Crystal & System & Functional & Shortest zinc-nickel distance [Å] & Shortest zinc-aluminum distance [Å] & Additional expansion perpendicular to the boundary plane vs. the clean boundary [Å] \\
\hline
Zn substituting for Al at the Σ3 (112)[1-10] symmetric tilt grain boundary in CsCl-type NiAl & 2.49 solute atoms per nm² & DFT-r2SCAN & 2.46 & 2.54 & -0.01 \\